Calculated properties

Q: What does r2SCAN+U with independent particles and r2SCAN+U's gap, at long wavelengths give for O4TiV2 (space group Fd-3m)?
A: The long-wavelength birefringence in the independent-particle approximation is 0.020 and the independent-particle refractive index in the long-wavelength limit is 2.67.

Task: estimate the r2SCAN+U with independent particles and r2SCAN+U's gap, at long wavelengths result for Cu4Mg2O21V6 (space group P1).
Answer: long-wavelength birefringence in the independent-particle approximation 0.194 and independent-particle refractive index in the long-wavelength limit 2.17

Task: estimate the r2SCAN with independent particles and HSE06's gap, at long wavelengths result for α-Bi2O5Se.
Answer: long-wavelength birefringence in the independent-particle approximation 0.068 and independent-particle refractive index in the long-wavelength limit 2.11

Q: What does r2SCAN with independent particles and HSE06's gap, at long wavelengths give for Al3GaN4 (space group Pm)?
A: The long-wavelength birefringence in the independent-particle approximation is 0.033 and the independent-particle refractive index in the long-wavelength limit is 2.05.